Computed values

- clean β-Ga2O3 (010) surface, ordered monolayer of the carboxylic acid C13H26O2 (R-COOH → RCOO* + H*, R = dodecyl, H* on a surface anion), coverage 1.46 molecules nm⁻², 1 per surface cell: optB88-vdW on rev-vdW-DF2 geometries (remark: this kind of calculation missed its lab check; such changes were mostly too negative) work function change upon coating (vacuum level shift, no band bending) -1.24 eV